At the optPBE-vdW level, a (110)-oriented surface of tetragonal Ag₄CuIn [P4/mmm, #123] (film thickness 6.3 Å) shows a work function of 4.5 eV.

At the PET-MAD-S 1.6 (machine-learned potential) level, Zr at the Hf position (Zr_Hf) (site 2 of 3) in trigonal Hf₃TaAl₂C₂ [P3m1, #156] (1 of 12 replaced) shows a substitution energy of 0.1 eV.